Calculated properties

Q: What does scalar-relativistic r2SCAN give for an isolated system of one neutral nitrogen atom and one neutral lanthanum atom (most stable electronic state found, E = 0 for the dissociated atoms) (remark: not checked against measurements; r2SCAN's free La atom has a configuration that isn't the lowest in CCSD(T))?
A: The potential energy of interaction with the atoms 1.4 Å apart is -0.533 eV and the potential energy of interaction with the atoms 1.5 Å apart is -3.641 eV.

Task: estimate the scalar-relativistic PBE0 result for an isolated pair of neutral P and Nb atoms (lowest electronic state found, relative to the separate atoms) (remark: not checked against measurements).
Answer: potential energy of interaction with the atoms 0.2 Å apart 11189.0 eV, potential energy of interaction with the atoms 0.25 Å apart 6850.7 eV, potential energy of interaction with the atoms 0.3 Å apart 4476.1 eV, potential energy of interaction with the atoms 0.35 Å apart 3099.1 eV, potential energy of interaction with the atoms 0.4 Å apart 2235.5 eV and potential energy of interaction with the atoms 0.45 Å apart 1612.4 eV

Task: estimate the scalar-relativistic r2SCAN result for an isolated system of one neutral antimony atom and one neutral rhenium atom (most stable electronic state found, E = 0 for the dissociated atoms) (remark: not checked against measurements).
Answer: potential energy of interaction with the atoms 0.4 Å apart 8341.9 eV, potential energy of interaction with the atoms 0.45 Å apart 5771.3 eV, potential energy of interaction with the atoms 0.5 Å apart 4124.8 eV, potential energy of interaction with the atoms 0.6 Å apart 2259.8 eV, potential energy of interaction with the atoms 0.7 Å apart 1293.8 eV and potential energy of interaction with the atoms 0.8 Å apart 762.5 eV

Q: What does scalar-relativistic ωB97M-V give for an isolated system of one neutral cadmium atom and one neutral xenon atom (most stable electronic state found, E = 0 for the dissociated atoms) (remark: not checked against measurements)?
A: The potential energy of interaction with the atoms 0.35 Å apart is 9455.0 eV, the potential energy of interaction with the atoms 0.4 Å apart is 6598.5 eV, the potential energy of interaction with the atoms 0.45 Å apart is 4788.1 eV, the potential energy of interaction with the atoms 0.5 Å apart is 3551.2 eV, the potential energy of interaction with the atoms 0.6 Å apart is 2011.6 eV and the potential energy of interaction with the atoms 0.7 Å apart is 1179.7 eV.

Task: estimate the scalar-relativistic ωB97M-V result for an isolated system of one neutral bromine atom and one neutral mercury atom (most stable electronic state found, E = 0 for the dissociated atoms) (remark: not checked against measurements).
Answer: potential energy of interaction with the atoms 0.8 Å apart 622.2 eV, potential energy of interaction with the atoms 0.9 Å apart 382.9 eV, potential energy of interaction with the atoms 1 Å apart 238.1 eV, potential energy of interaction with the atoms 1.1 Å apart 150.3 eV, potential energy of interaction with the atoms 1.2 Å apart 96.41 eV and potential energy of interaction with the atoms 1.3 Å apart 62.50 eV

Q: What does scalar-relativistic r2SCAN give for an isolated pair of neutral H and Pd atoms (lowest electronic state found, relative to the separate atoms) (remark: not checked against measurements)?
A: The potential energy of interaction with the atoms 0.05 Å apart is 8670.7 eV, the potential energy of interaction with the atoms 0.07 Å apart is 5417.5 eV, the potential energy of interaction with the atoms 0.1 Å apart is 3155.7 eV, the potential energy of interaction with the atoms 0.125 Å apart is 2180.4 eV, the potential energy of interaction with the atoms 0.15 Å apart is 1581.0 eV and the potential energy of interaction with the atoms 0.2 Å apart is 927.8 eV.

Q: What does scalar-relativistic ωB97M-V give for an isolated system of one neutral calcium atom and one neutral bismuth atom (most stable electronic state found, E = 0 for the dissociated atoms) (remark: not checked against measurements)?
A: The potential energy of interaction with the atoms 0.7 Å apart is 769.0 eV, the potential energy of interaction with the atoms 0.8 Å apart is 473.6 eV, the potential energy of interaction with the atoms 0.9 Å apart is 305.6 eV and the potential energy of interaction with the atoms 1 Å apart is 203.9 eV.

Q: What does scalar-relativistic r2SCAN give for an isolated system of one neutral arsenic atom and one neutral technetium atom (most stable electronic state found, E = 0 for the dissociated atoms) (remark: not checked against measurements)?
A: The potential energy of interaction with the atoms 0.3 Å apart is 8912.5 eV, the potential energy of interaction with the atoms 0.35 Å apart is 5960.7 eV, the potential energy of interaction with the atoms 0.4 Å apart is 4140.6 eV, the potential energy of interaction with the atoms 0.45 Å apart is 2997.9 eV, the potential energy of interaction with the atoms 0.5 Å apart is 2172.9 eV and the potential energy of interaction with the atoms 0.6 Å apart is 1144.4 eV.